We ran DFT-HSE06 on Tl2H2I3Br [Fmm2] (+0.5% biaxial strain in the (001) plane) (remark: without LO-TO splitting) and found that its highest zone-center phonon frequency is 1551 cm-1.